First-principles data

We ran PBEsol at r2SCAN's lattice on the O–N complex (O_{i}–N_{Si}) in Si (charge 0, C1 symmetry, local vibrational mode: the highest of 4, an asymmetric Si-O-Si stretch) and found that its harmonic wavenumber (64-site cell, one k-point) is 1040 cm-1. When a gain peak (mostly the N-C stretch of CH3 bonded to N) in the infrared difference spectrum (after less before, reacting groups only, field normal to the surface, 20 cm-1 line width) of the step O-H* + Hf(NEtMe)4 → O-Hf(NEtMe)3* + HNEtMe on α-cristobalite SiO2(101) with 4.9 single silanols per nm² (1.6 nm² cell) is calculated with r2SCAN+rVV10 (remark: such values missed their lab check in r2SCAN+rVV10; the product may have lower forms), the harmonic wavenumber is 1151 cm-1.